DFT results

dangling bond of Si3≡Si• type near the Si(001)/HfSiO$_{4}$ interface, 0.5 Å into the Si from interface 2, the lower (001) face of Si against HfSiO4, total charge +1, reaction: Si-H → bare Si + H in a nearby bond; HISS + transition-state theory with a kT/h prefactor (remark: one path at one site in one model; the same calculation in HSE06 missed its lab check); log10 of the backward rate constant in s⁻¹, including ZPE correction, at 125 °C: 5.4; log10 of the backward rate constant in s⁻¹, including ZPE correction, at 400 °C: 8.7
O vacancy near the Ge(001)/GeO$_{2}$ boundary (model no. 2), 1.5 Å into the Ge from interface 1, total charge 0, reaction: Ge-Ge + H2O → Ge-OH + H-Ge; RPBE + transition-state theory with a kT/h prefactor (remark: one path at one site in one model; the products have a lower arrangement; not checked against measurements); log10 of the backward rate constant in s⁻¹, including ZPE correction, at 125 °C: 6.9; log10 of the backward rate constant in s⁻¹, including ZPE correction, at 400 °C: 9.6